Simulation summary

interstitial nitrogen in an amorphous HfO2–amorphous SiO2 dielectric stack between TiN(001) electrodes, O-rich by 1.7 atoms per nm² (in the electrode's outer plane at interface 2 (with the amorphous SiO2), 8.6×10¹³ per cm²) was studied in HSE06 (remark: one site in one model; not checked against measurements), where its E_f(E_F,electrode) relative to molecular N2 equals 1.44 eV.
Within RPBE//r2SCAN+rVV10, the reaction Al* + 3 F* + en(g) → AlF3(en)(g) (en = ethylenediamine) at the added Al atom (originally bonded to 5 F) on α-AlF3(01-12) with one added AlF3 unit (1.92 nm² cell) (remark: not checked against measurements) is found to have a total reaction energy per atom removed of 0.28 eV.
a bilayer of MoSiGeN4 (N-Si-N-Mo-N-Ge-N from the bottom) sliding from AbBcBbA BaAcAaB to AbBcBbA CbBaBbC stacking (sites lettered from the bottom, anions in capitals) was studied in optB86b-vdW (remark: not checked against measurements; this method probably binds layers somewhat too strongly), where its interlayer binding energy (in AbBcBbA BaAcAaB stacking) equals 28.69 meV/Å², its sliding barrier (out of AbBcBbA BaAcAaB stacking) equals 40.27 meV per unit cell, its sliding barrier per area (out of AbBcBbA BaAcAaB stacking) equals 5.331 meV/Å² and its sliding barrier (out of AbBcBbA CbBaBbC stacking) equals 1.01 meV per unit cell.
Within HSE06-D3(BJ)//r2SCAN+rVV10, the reaction Sn(NMe2)4 → Sn(NMe2)3* + NMe2* (dissociative adsorption) on bare α-quartz SiO2(0001), closed by siloxane bridges (surface supercell of 1.44 nm²) (remark: r2SCAN+rVV10 missed its lab check on barriers; another bond may react more easily; may be largely strain) is found to have a reverse barrier of 0.02 eV.
Within scalar-relativistic MP2, a neutral Re atom interacting with a neutral Ir atom in vacuum (lowest state found, E(AB) − E(A) − E(B)) (remark: not checked against measurements) is found to have an E_int at R = 0.45 Å of 7594.8 eV and an E_int at R = 0.5 Å of 5336.1 eV.
the reaction ZrI4* + H* → ZrI3* + HI* on Al-terminated D023-ZrAl3(110) was studied in rev-vdW-DF2 (remark: this method missed its lab check; the saddle is only one stage's, and another may be higher; DFT didn't follow the whole path), where its ΔE‡ from the separately adsorbed reactants equals 2.19 eV.
A Sc–Si defect pair (Sc_Si–Si_C) in 4H-CSi (4H polytype, charge 0, spin 1/2, on the quasi-cubic site of C and the quasi-cubic site of Si, about C3v symmetry, nucleus: C with 4 Si at 1.96 to 1.99 Å and 1 Sc at 2.28 Å, 4.81 Å from the atom with the most spin) was studied in r2SCAN on HSE06 geometries, where its local spin population from Voronoi analysis equals 0.011 electrons.
Within r2SCAN ΔSCF on r2SCAN+rVV10 geometries, a C atom (bonded to 2 H, N and C; one of 4 alike) of intact adsorbed SiH2(NEt2)2 on bare Ir(111) surface (at a coverage of 0.63/nm²) (remark: its lab check passed, but had no case like this; at best metastable, as a reacted form is lower) is found to have an E_B(C 1s) (E_F = 0, calibrated to one experimental line) of 284.91 eV.